At the HSE12 level, a substitutional chromium impurity at the calcium site in monoclinic CaGe2O5 (on 1 of 4 sublattice sites) shows a computed largest gap near E_F of 3.282 eV, a computed occupied-unoccupied gap of 3.282 eV, a total spin moment m_s of the cell of 4 μ_B and a largest on-site spin moment of 3.362 μ_B.